PBE0-D3(BJ) gives the gas-phase reaction TaCl4(acac) → TaCl4 + acac (acac: acetylacetonato) a length of the Ta-O bond to the dissociating ligand before dissociation of 2.044 Å, a total bond order to the leaving ligand (Wiberg-Mayer analysis) of 1.13, a sum of Bader atomic charges over the leaving ligand in the reactant of -0.55 e and an electronic dissociation energy with fragments kept at their geometries in the reactant of 564 kJ mol⁻¹.

PBE0-D3(BJ) gives the gas-phase reaction TaCl(OiPr)4 → TaCl(OiPr)3 + OiPr a length of the Ta-O bond to the dissociating ligand before dissociation of 1.882 Å, a total bond order to the leaving ligand (Wiberg-Mayer analysis) of 0.97, a relaxed force constant (1/compliance constant) of the scissile bond of 378 N/m, a sum of Bader atomic charges over the leaving ligand in the reactant of -0.56 e and an electronic dissociation energy with fragments kept at their geometries in the reactant of 525 kJ mol⁻¹.